Calculated properties

rev-vdW-DF2 gives Rh(C<sub>2</sub>H<sub>4</sub>)<sub>2</sub>* dissociation into Rh(C<sub>2</sub>H<sub>4</sub>)* and C<sub>2</sub>H<sub>4</sub>* on Rh(100) a stretched Rh-C bond length in the TS geometry (bond breaking) of 3.14 Å, an absolute value of the transition-state imaginary frequency, frozen slab of 88 cm^-1, a total net Bader charge of the adsorbed species in the TS geometry of -0.07 e and a ZPE correction to E<sub>a</sub>,fwd of -0.01 eV.
ωB97X-D3(BJ) gives the gas-phase metathesis (C5H5)Ru(CO)₂(C₂H₅) + GeH<sub>4</sub> → (C5H5)Ru(CO)₂H + GeH<sub>3</sub>CH<sub>2</sub>CH<sub>3</sub> a Ru–C interatomic distance for the bond that reacts in the first reactant of 2.13 Å, a BO_Mayer(Ru–C) of the reacting bond in reactant 1 of 0.91, a Hirshfeld partial charge on the Ru atom of the first reactant of 0.33 e, a reacting Ge-H bond distance in reactant 2 of 1.53 Å, a Mayer bond order of the reacting Ge-H bond in the second reactant of 0.96 and a Ge Hirshfeld charge (reactant 2) of 0.24 e.
hybrid DFT (HSE06) gives the Tc<sub>Al</sub> defect in alpha-Al<sub>2</sub>O<sub>3</sub> [R-3c, #167] (charge 0, spin 1, about C1 symmetry, nucleus: Tc with 6 O at 2.00 to 2.06 Å, part of the defect and with the most spin) (remark: transition-metal guests' couplings missed their lab check; the orbital term is left out, and may be large) a smallest-magnitude principal component of the technetium-99 hyperfine interaction of -202 MHz, a ⁹⁹Tc HFC tensor principal component (intermediate in magnitude) of -409 MHz, a ⁹⁹Tc HFC tensor principal component (largest in magnitude) of -437 MHz and a core spin-polarization term in the contact hyperfine coupling of technetium-99 of -75.3 MHz.
harmonic transition-state theory on optB88-vdW//rev-vdW-DF2 predicts that the reaction Al(C2H5)2(MeCp)* → Al(C2H5)2* + (MeCp)* on Al-terminated D023-ZrAl3(110) (remark: the same calculation in rev-vdW-DF2 missed its lab check on barriers; a reactant or product has no intact minimum) has a log10 k<sub>f</sub>(200 °C) in s⁻¹ of 10.1, a log10 k<sub>f</sub>(300 °C) in s⁻¹ of 10.5, a log10 k<sub>f</sub>(400 °C) in s⁻¹ of 10.8 and a log10 of the reactive sticking coefficient at 300 °C of 0.0.